Calculated properties

BaC4O4 (space group I4/mcm), window: 120 400 by DFT-HSE06 => Raman scattering efficiency of the strongest peak in the 120–400 cm⁻¹ range (HSE06) 321.7 10⁻⁹ per cm and steradian, HSE06 Raman efficiency summed over all non-longitudinal modes between 120 and 400 cm⁻¹ 708.9 10⁻⁹ per cm and steradian, area of the most intense Raman band in the 120–400 cm⁻¹ range as a percentage of the full-spectrum area (HSE06) 31 %, ω_max(Γ) in HSE06 without LO-TO splitting 1872 cm^-1